Computed values

According to r2SCAN+rVV10, C20H16N4O16Pr2 [P-1] has an elastic constant (C24) of -9.0 GPa, an elastic constant (C25) of 2.2 GPa, an elastic constant (C26) of -2.3 GPa, an elastic constant (C34) of -10.9 GPa, an elastic constant (C35) of -3.6 GPa and an elastic constant (C36) of 1.4 GPa.
At the r2SCAN level, Ba₅Pd₂Sb [I4/mcm, tetragonal] shows an electrons outside the atoms per formula unit of 0.05.
According to r2SCAN+rVV10, C₂H₁₀Cl₂N₂O [P2₁/c, monoclinic] has an electrons per atom (filled shells, N 2p) of 3.5, a band centre from the valence band top (filled shells, N 2p) of -7.89 eV, an electrons per atom (filled shells, Cl 3p) of 5.7 and a band centre from the valence band top (filled shells, Cl 3p) of -0.70 eV.
According to r2SCAN+U, FeO₉Sr₃Ta₂ [C2/m, monoclinic] has a hole mass (at 5° from a) of 3.3 m_e, a hole mass (along b) of 10 m_e and a hole mass (at 5° from the normal to the ab plane) of 49 m_e.